First-principles data

* LaPtGe2 (space group Cmcm, orthorhombic), (131) facet: r²SCAN work function Φ 3.86 eV
* Fe8Co2Ga (space group C2/m, monoclinic), (112) facet: r²SCAN work function Φ 4.81 eV
* Ti4N (space group Cmmm), (130) surface: r²SCAN work function Φ 3.83 eV